{"formula": "cubic CrNi2Al", "sg": "Fm-3m", "xc": "MGGAC", "net moment [μB/atom]": 1.18}